Simulation summary

LaGa2 [P6/mmm], uniaxial strain ∥ [1-100]: +1% by r2SCAN meta-GGA => lowest q = 0 optical phonon frequency ν_opt (minus sign if imaginary) 58.86 cm^-1
MgCu5 [P-62m] by DFT (PBEsol) => lowest q = 0 optical phonon frequency ν_opt (minus sign if imaginary) 122.3 cm^-1
AgSbS16F6 [C2/c], at 1 GPa by PET-OMAD-S+D3(BJ) (machine-learned potential) => lowest q = 0 optical phonon frequency ν_opt (minus sign if imaginary) -26.50 cm^-1
HfZrCoSi2 [I-4m2] by DFT-LDA => lowest q = 0 optical phonon frequency ν_opt (minus sign if imaginary) 78.89 cm^-1
BaSrCd2Zn2N4 [Amm2] by PET-MAD-S 1.6 (machine-learned potential) => lowest q = 0 optical phonon frequency ν_opt (minus sign if imaginary) 43.06 cm^-1
CsTlF2 [Amm2] by optB88-vdW (remark: doubtful: it relaxed to a cell whose proportions differ from the given one's by over 8%) => lowest q = 0 optical phonon frequency ν_opt (minus sign if imaginary) 26.98 cm^-1
CuHg2GaSe4 [Cm] by PET-OMAD-S (machine-learned potential) => lowest q = 0 optical phonon frequency ν_opt (minus sign if imaginary) 14.39 cm^-1
NbTiIr6 [P-6m2] by PET-OMAD-S (machine-learned potential) => lowest q = 0 optical phonon frequency ν_opt (minus sign if imaginary) 109.6 cm^-1
Hg2Mn2SeTe3 [P3m1] by PET-OMat-S (machine-learned potential) => lowest q = 0 optical phonon frequency ν_opt (minus sign if imaginary) 21.19 cm^-1
Cs2TeCl2Br4 [I4/mmm] by PET-OMat-S+D3(BJ) (machine-learned potential) => lowest q = 0 optical phonon frequency ν_opt (minus sign if imaginary) 23.08 cm^-1
Co4Ni3Ag [P-4m2] by EAM (force field) => lowest q = 0 optical phonon frequency ν_opt (minus sign if imaginary) 110.5 cm^-1
CO2 [P42/mnm] by rev-vdW-DF2 => lowest q = 0 optical phonon frequency ν_opt (minus sign if imaginary) 97.22 cm^-1
TiMnRhGe [F-43m] by DFT (PBEsol) => lowest q = 0 optical phonon frequency ν_opt (minus sign if imaginary) 216.8 cm^-1
Hf2Ta3N4 [P-3m1] by PET-OMat-S (machine-learned potential) => lowest q = 0 optical phonon frequency ν_opt (minus sign if imaginary) 39.86 cm^-1
KO3I [P21/m] by DFT (PBEsol) => lowest q = 0 optical phonon frequency ν_opt (minus sign if imaginary) 38.21 cm^-1, ⟨ε_∞⟩ 3.277, long-wavelength index of refraction (isotropic average) 1.810; vs lab value: KO3I (triclinic, P1): refractive index 1.828 (single crystal, at 500 nm, middle principal value)
TaTi3SiC2 [Cmcm] by DFT (PBEsol) => lowest q = 0 optical phonon frequency ν_opt (minus sign if imaginary) 106.5 cm^-1
CuAuInSn2 [P3m1] by PET-OMat-S (machine-learned potential) => lowest q = 0 optical phonon frequency ν_opt (minus sign if imaginary) 43.92 cm^-1
Co2AsO6 [P-31m] by PET-OMat-S (machine-learned potential) => lowest q = 0 optical phonon frequency ν_opt (minus sign if imaginary) 226.8 cm^-1
ZrRhPdCu [Pmmm] by DFT (PBEsol) => lowest q = 0 optical phonon frequency ν_opt (minus sign if imaginary) 145.9 cm^-1
C12O12Ru4S4 [I-43m], at p = 1.5 GPa by rVV10 => lowest q = 0 optical phonon frequency ν_opt (minus sign if imaginary) 75.15 cm^-1
C26H28N4O2 [P21/c], at p = 0.5 GPa by r2SCAN+D3(BJ) (remark: doubtful: the cell isn't fully relaxed) => lowest q = 0 optical phonon frequency ν_opt (minus sign if imaginary) 27.93 cm^-1
MgSc5Ni3Au3 [Imm2] by PET-OMat-S (machine-learned potential) => lowest q = 0 optical phonon frequency ν_opt (minus sign if imaginary) 21.41 cm^-1
Ca3MgO [Pm-3m] by HSE06 hybrid DFT => lowest q = 0 optical phonon frequency ν_opt (minus sign if imaginary) 145.7 cm^-1
Cu2Co2In3Sn [Pmm2] by MACE-MPA-0 (machine-learned potential) => lowest q = 0 optical phonon frequency ν_opt (minus sign if imaginary) 48.90 cm^-1